1. CuIrW2 in I4/mmm: MACE-MPA-0 (machine-learned potential) bulk elastic modulus 330 GPa
2. PtNa2I6 in R-3, +3% uniaxial deformation along [11-20]: r²SCAN+D3(BJ) (remark: without LO-TO splitting) ω_max(Γ) 177 cm⁻¹